DFT results

At the optB88-vdW//r²SCAN+rVV10 level, the reaction [C2H3O2]* + MoO2Br2 → Br* + [C2H3O2]MoO2Br at a full inhibitor layer of acetic acid (bound by AcOH + OH* → C2H3O2* + H2O; 3.4 per nm²), less one molecule per cell, on amorphous SiO$_{2}$ with 4.1 OH/nm² (1.45 nm² cell) (remark: not checked against measurements; one patch of a glass that a learned potential made; the slab has a lower form) shows an apparent barrier (transition state vs. separated reactants) of 0.91 eV, an activation barrier from the adsorbed state of 1.76 eV, a reaction energy from the separated reactants to the adsorbed products of -0.37 eV and a reaction energy between isolated reactants and isolated products of 0.52 eV.